Calculated properties

formula & space group & expt. & theory & result \\
\hline
FeF$_{3}$ & #212 & FeF3 (D0_12, R-3c): density 3.52 g/cm³ & r2SCAN+U & density 3.13 g/cc; decomposition energy ΔE$_{d}$ (compound minus competing phases) 90 meV/atom \\
MgFeGa & #129 & - & DFT-r2SCAN & density 5.19 g/cc; decomposition energy ΔE$_{d}$ (compound minus competing phases) 85 meV/atom; cohesive energy per atom 3.13 eV/atom; DOS at the Fermi level 0.40 per eV per atom \\